Calculated properties

- interstitial O atom in the vicinity of the a-HfO2/a-In3GaZn2O8 interface, 5.9 Å into the amorphous HfO2 from interface 1, bonded to 2 Hf + 1 O at charge +2, bonded to 3 Hf at charge -2: HSE06 hybrid DFT (remark: one site in one model; a metastable level; the glass itself may hold the carrier; includes a wider rearrangement of the stack; the defect moves or rebonds away from this site; not converged with the cell's size; this method missed its lab check) (+2/+1) charge transition level above the VBM of amorphous In3GaZn2O8 2.02 eV, (+2/+1) charge transition level below the CBM of amorphous In3GaZn2O8 0.24 eV, (+2/+1) charge transition level above the VBM of amorphous HfO2 2.49 eV, (+2/+1) charge transition level below the CBM of amorphous HfO2 3.06 eV
- interstitial H atom in the vicinity of the a-Al2O3/a-In3GaZn2O8 interface, 0.2 Å into the amorphous Al2O3 from interface 2, bonded to 1 O at charge +1, bonded to 1 Ga at charge -1: HSE06 hybrid DFT (remark: one site in one model; one charge is only metastable; the H stays a proton, with its electrons on the stack's own atoms; this method missed its lab check) (+1/0) charge transition level above the VBM of amorphous In3GaZn2O8 4.45 eV, (+1/0) charge transition level below the CBM of amorphous In3GaZn2O8 -2.19 eV, (+1/0) charge transition level above the VBM of amorphous Al2O3 4.95 eV, (+1/0) charge transition level below the CBM of amorphous Al2O3 0.49 eV